Computed values

Task: estimate the r²SCAN on HSE06 geometries result for a Be atom occupying a Ga lattice site adjacent to a Ga monovacancy (Be_Ga–V_Ga) in wurtzite gallium nitride (charge -1, spin 3/2, about C1 symmetry, nucleus: Ga with 4 N at 1.93 to 1.97 Å, 1.93 Å from the atom with the most spin) (remark: the isotropic part lacks core polarization; in a test radical the isotropic part was over 25% off the all-electron value).
Answer: Fermi contact term for ⁶⁹Ga -40.0 MHz and b(⁶⁹Ga) (axial hf term, A∥ = a + 2b) 1.31 MHz